DFT results

monoclinic Ca<sub>2</sub>Mg<sub>10</sub>Al<sub>3</sub>Ga in #5 / DFT-LDA / DOS near E<sub>F</sub> (about ±0.4 eV) 0.342 states/eV per atom
trigonal Ta<sub>3</sub>MoZn<sub>8</sub> in #156, substitutional gallium on the zinc site (site 1 of 4), 1 out of 24 / r²SCAN / DOS near E<sub>F</sub> (about ±0.4 eV) 0.332 states/eV per atom
rhombohedral Ag<sub>4</sub>GeSb<sub>3</sub>Te<sub>8</sub> in #166, neutral vacancy on the silver sublattice (site 2 of 2), 32-atom host supercell / r2SCAN-L / DOS near E<sub>F</sub> (about ±0.4 eV) 0.357 states/eV per atom
tetragonal Mg<sub>2</sub>Pd<sub>8</sub>Zn in #123, substitutional cadmium on the palladium site (site 1 of 3), 1 out of 32 / r²SCAN / DOS near E<sub>F</sub> (about ±0.4 eV) 0.612 states/eV per atom
LaSnSe in I4/mmm, neutral Sn-on-Se antisite, 30-atom cell / MVS / DOS near E<sub>F</sub> (about ±0.4 eV) 0.271 states/eV per atom
MgTi2C in P63/mmc, neutral Ti vacancy, 32-atom cell / HISS / DOS near E<sub>F</sub> (about ±0.4 eV) 0.484 states/eV per atom
tetragonal V<sub>3</sub>W<sub>3</sub>N<sub>4</sub> in #99, neutral vacancy on the nitrogen sublattice (site 1 of 4), 40-atom host supercell / HISS / DOS near E<sub>F</sub> (about ±0.4 eV) 0.391 states/eV per atom
monoclinic Mn<sub>3</sub>FeCoPd<sub>2</sub>Ni in #12 / HSE / DOS near E<sub>F</sub> (about ±0.4 eV) 0.212 states/eV per atom / spin polarization P close to the Fermi level 17.05 % / maximum site-projected spin moment 4.135 Bohr magnetons